Computed values

formula  symmetry  method  result
LiAlH₄  I-4  DD-RSH-CAM  calculated energy band gap 9.04 eV
Ga₃Te₃I₂Br  P31m  r2SCAN+rVV10  formation energy -0.53 eV/atom
TiOsP₂  P2₁/m  the learned potential PET-MAD, at its own relaxed structure and not DFT's  volume after relaxation with a machine learning potential 14.87 Å³/atom; MLFF-predicted E_form after MLFF relaxation -0.761 eV/atom; ΔE_MLIP vs. competing phases (all phases MLIP-relaxed) 153 meV per atom
EuZrP₂  R-3m  r²SCAN  average volume per atom 21.7 Å³/atom